DFT results

We ran PBE+D3(BJ) on SnReS₄ (P6̄m2) and found that its density of states within about 0.2 eV of the Fermi level is 0.381 states/eV per atom.
When Ba₂ZrPbO₆ (P4/mmm) (+1% equibiaxial strain in (110), other strain components zero) is calculated with DFT (PBE) (remark: doubtful), the hole mass (harmonic mean over directions) is 1.219 m_e.